With TASK, we obtain for Na3Cu3P2Se4S4 (P1) a theoretical band gap of 2.1 eV.
With DFT-HSE06, we obtain for TlCs$_{2}$Cl$_{5}$ (I4mm) a formation energy of -1.5 eV per atom.
Calculations on a neutral palladium-on-yttrium antisite (Pd$_{Y}$) in Pd$_{2}$ScY (Fm-3m) (32-atom cell, from the pure elements) with DFT-PBEsol (remark: doubtful) yield a formation energy of 0.7 eV.
Calculations on Zn$_{3}$LaSi (I4mm) with DFT-PBEsol yield an elastic constant C33 of 134.2 GPa, an elastic constant C44 of 74.99 GPa, a Poisson's ratio (Hill average) of 0.235, a longitudinal speed of sound in a polycrystal of 4.993 km/s, a transverse speed of sound in a polycrystal of 2.939 km/s and an elastic Debye temperature of 368.7 K.